Simulation summary

[DFT-r2SCAN] Zr₄CS (C2/m): energy of formation = -1.0 eV/atom